OH-terminated amorphous SiO2 (4.1 OH nm⁻²), reaction [C2H3O2]* + Ru(tmm)(CO)3 → [C2H3O2]Ru(tmm)(CO)2* + CO (Ru(tmm)(CO)3 = tricarbonyl(trimethylenemethane)ruthenium) at a full inhibitor layer of acetic acid (bound by AcOH + OH* → C2H3O2* + H2O; 3.4 per nm²), 1.45 nm² periodic slab, gas held at 10 Pa
functional: transition-state theory on rev-vdW-DF2//r2SCAN+rVV10
remark: not checked against measurements; an unconfirmed saddle; one patch of a glass that a learned potential made; the slab has a lower form; with estimated vibrations
log10 of the net rate per site in s⁻¹, ignoring competing reactions (150 °C): -17.6
log10 of the net rate per site in s⁻¹, ignoring competing reactions (250 °C): -14.5
log10 of the net rate per site in s⁻¹, ignoring competing reactions (350 °C): -12.5

InGaZnO4 (amorphous, quench rate = 270 K/ps), In atom (bonded to 5 O; 3.46 Å from the defect) at interstitial H (charge -1; as a hydroxyl; nearest metals In at 2.7 Å, In at 2.8 Å, Ga at 3.2 Å, In at 3.5 Å and Zn at 3.5 Å)
functional: DFT-r2SCAN
remark: not checked against measurements; a learned potential made the glass; it may ionize in a larger cell; metals trap two of the electrons, and in HSE06 such forms are almost never as stable as charge +1; without the cell's charged background, about 0.2 eV higher per unit of positive charge; with the core hole its sign may differ
initial-state In 1s binding-energy shift (relative to its element's mean in the defect-free film): -0.22 eV
initial-state In 1s binding-energy shift (relative to the same atom without the defect): 0.04 eV

diamond cubic Si [Fd-3m], Ru on Si's site, neutral
functional: HSE06 (partly with r2SCAN force constants) + T-matrix and Boltzmann transport
remark: the same calculation in r2SCAN missed its lab check; from a small supercell, whose images affect the defect strongly
threshold defect concentration (lowering the lattice thermal conductivity at 300 K by 10%): 4e+18 cm⁻³
threshold defect concentration (lowering the lattice thermal conductivity at 300 K by 50%): 8.7e+19 cm⁻³

*CHCHC(O)CHCCHC + *O → *CCHC(O)CHCCHC + *OH on Ru(0001)
functional: harmonic transition-state theory on RPBE//rev-vdW-DF2
log10 of the forward rate constant in s⁻¹ (200 °C, per site at unit coverages): -0.9
log10 of the forward rate constant in s⁻¹ (300 °C, per site at unit coverages): 1.6
log10 of the forward rate constant in s⁻¹ (400 °C, per site at unit coverages): 3.4
log10 of the backward rate constant in s⁻¹ (300 °C, per site at unit coverages): 4.1

monoclinic HfO2 [No. 14], Mo in an interstitial position, net magnetization 1 μB (q = +1), 0 μB (q = 0)
functional: HISS + one-dimensional multiphonon theory with HSE06 coupling
remark: the spin is unsure; other routes probably dominate; such values missed their lab check badly, and real capture can be far faster
direct multiphonon capture cross-section at 300 K (electron capture at charge +1): 2.1e-15 cm²

B at the Σ9 symmetric tilt GB in bcc Mo with boundary plane (221) and tilt axis [1-10], interstitial dopant, areal concentration 3.36×10¹⁸ m⁻²
functional: DFT-r2SCAN
remark: the solute changed the boundary's structure
shortest B-Mo distance: 2.25 Å
Bader charge of the B solute: -0.89 e
expansion normal to the boundary, relative to the clean one: 0.17 Å